Simulation summary

NaBa3Nd3Si6O20 (space group Ama2, no. 40) by HSE (remark: 4f levels left out) -> theoretical bandgap 6.30 eV